Simulation summary

La12ZnAl3 [P4/mmm]
functional: r²SCAN
unscreened plasma energy of free electrons: 3.51 eV
least unscreened plasma energy over polarisations: 3.35 eV
lowest plasmon: 10.08 eV
plasmonic quality −ε1/ε2 at 633 nm: 0.54
sunlight absorbed by an opaque piece: 31 %
daylight through a 10 nm film: 18 %

Ca2MgNi4P3 [P-4m2]
functional: r²SCAN
unscreened plasma energy of free electrons: 3.94 eV
lowest plasmon: 16.72 eV
plasmonic quality −ε1/ε2 at 633 nm: 0.18
sunlight absorbed by an opaque piece: 45 %
daylight through a 10 nm film: 40 %
width of hyperbolic range: 0.00 eV

intermetallic TiMo [Amm2]
functional: r²SCAN
unscreened plasma energy of free electrons: 4.40 eV
least unscreened plasma energy over polarisations: 3.74 eV
lowest plasmon: 10.48 eV
plasmonic quality −ε1/ε2 at 633 nm: 0.16
sunlight absorbed by an opaque piece: 34 %
daylight through a 10 nm film: 19 %

Y2Rh5P2 [P4/mmm]
functional: r²SCAN
unscreened plasma energy of free electrons: 3.64 eV
least unscreened plasma energy over polarisations: 3.52 eV
lowest plasmon: 15.22 eV
plasmonic quality −ε1/ε2 at 633 nm: 0.04
sunlight absorbed by an opaque piece: 40 %
daylight through a 10 nm film: 21 %

magnesium iridium platinum boride Mg<sub>2</sub>Ir<sub>5</sub>PtB<sub>2</sub> [P4/mbm]
functional: r²SCAN
unscreened plasma energy of free electrons: 4.05 eV
least unscreened plasma energy over polarisations: 2.81 eV
lowest plasmon: 16.99 eV
plasmonic quality −ε1/ε2 at 633 nm: 0.00
sunlight absorbed by an opaque piece: 42 %
daylight through a 10 nm film: 19 %

tantalum gallium nitride Ta<sub>3</sub>GaN [Cmcm]
functional: r²SCAN
unscreened plasma energy of free electrons: 3.79 eV
least unscreened plasma energy over polarisations: 2.54 eV
lowest plasmon: 21.17 eV
sunlight absorbed by an opaque piece: 43 %
daylight through a 10 nm film: 19 %
width of hyperbolic range: 0.00 eV

BiAlSbO<sub>6</sub> [P-31c]
functional: r²SCAN
unscreened plasma energy of free electrons: 2.69 eV
least unscreened plasma energy over polarisations: 2.42 eV
lowest plasmon: 1.44 eV
interband onset: 1.16 eV
width of clear window above plasmon: 0.00 eV
sunlight absorbed by an opaque piece: 75 %

La5Pb3I [P63/mcm]
functional: r²SCAN
unscreened plasma energy of free electrons: 1.46 eV
least unscreened plasma energy over polarisations: 1.19 eV
lowest plasmon: 8.08 eV
sunlight absorbed by an opaque piece: 53 %
daylight through a 10 nm film: 27 %
width of hyperbolic range: 0.00 eV

calcium hafnium tantalum arsenide Ca<sub>2</sub>HfTaAs<sub>4</sub> [P2/m]
functional: r²SCAN
unscreened plasma energy of free electrons: 3.49 eV
least unscreened plasma energy over polarisations: 2.30 eV
lowest plasmon: 17.39 eV
sunlight absorbed by an opaque piece: 59 %
daylight through a 10 nm film: 44 %
width of hyperbolic range: 0.00 eV

Sm3Ni6Ga2 [Im-3m]
functional: r²SCAN
unscreened plasma energy of free electrons: 2.04 eV
lowest plasmon: 14.02 eV
plasmonic quality −ε1/ε2 at 633 nm: 0.57
sunlight absorbed by an opaque piece: 38 %
daylight through a 10 nm film: 23 %
mean interband ε2 from 800 to 2500 nm: 48

magnesium palladium silicide Mg<sub>2</sub>Pd<sub>2</sub>Si [C2/c]
functional: r²SCAN
unscreened plasma energy of free electrons: 4.61 eV
least unscreened plasma energy over polarisations: 3.43 eV
lowest plasmon: 15.34 eV
plasmonic quality −ε1/ε2 at 633 nm: 0.31
sunlight absorbed by an opaque piece: 38 %
daylight through a 10 nm film: 27 %

zirconium titanium arsenide ZrTiAs [I4/mmm]
functional: r²SCAN
unscreened plasma energy of free electrons: 3.58 eV
least unscreened plasma energy over polarisations: 2.03 eV
lowest plasmon: 19.09 eV
sunlight absorbed by an opaque piece: 44 %
daylight through a 10 nm film: 25 %
width of hyperbolic range: 0.00 eV

Nb8Pt [I4/mmm]
functional: r²SCAN
unscreened plasma energy of free electrons: 5.21 eV
least unscreened plasma energy over polarisations: 4.83 eV
lowest plasmon: 11.16 eV
plasmonic quality −ε1/ε2 at 633 nm: 0.42
sunlight absorbed by an opaque piece: 31 %
daylight through a 10 nm film: 18 %

cobalt aluminum germanide Co<sub>2</sub>AlGe<sub>2</sub> [P-3m1]
functional: r²SCAN
unscreened plasma energy of free electrons: 4.09 eV
least unscreened plasma energy over polarisations: 3.45 eV
lowest plasmon: 19.57 eV
sunlight absorbed by an opaque piece: 51 %
daylight through a 10 nm film: 28 %
width of hyperbolic range: 0.00 eV

intermetallic Sc<sub>6</sub>PtAg<sub>5</sub> [Immm]
functional: r²SCAN
unscreened plasma energy of free electrons: 4.17 eV
least unscreened plasma energy over polarisations: 3.65 eV
lowest plasmon: 11.32 eV
plasmonic quality −ε1/ε2 at 633 nm: 0.51
sunlight absorbed by an opaque piece: 40 %
daylight through a 10 nm film: 54 %

intermetallic AgIn<sub>2</sub>Ga<sub>9</sub> [P4/mmm]
functional: r²SCAN
unscreened plasma energy of free electrons: 8.36 eV
least unscreened plasma energy over polarisations: 7.08 eV
lowest plasmon: 13.06 eV
plasmonic quality −ε1/ε2 at 633 nm: 2.0
sunlight absorbed by an opaque piece: 12 %
daylight through a 10 nm film: 11 %